Simulation summary

HSE03 predicts that monoclinic Sn₂MoS₆ (space group C2/m) has a net moment of 0.22 μB per atom. optB88-vdW predicts that a neutral B monovacancy (site 2 of 2) in hexagonal BN (space group P6̄m2) (36-site supercell, μ_N at the N-rich limit) (remark: doubtful: it includes the strain energy of another functional's geometry) has a defect formation energy of 7.08 eV. PET-OMAD-S (machine-learned potential) predicts that Cd4ZnTe5 (space group R3m) has a volume of 33.0 Å³ per atom. PBE gives substitutional Ag on the Zn site in beta′-ZnAu (on 1 of 16 sublattice sites) a lattice constant a of 3.195 Å, a mean distance from the doped site to its 8 nearest neighbours of 2.859 Å and a change in volume per atom of 0.846 %.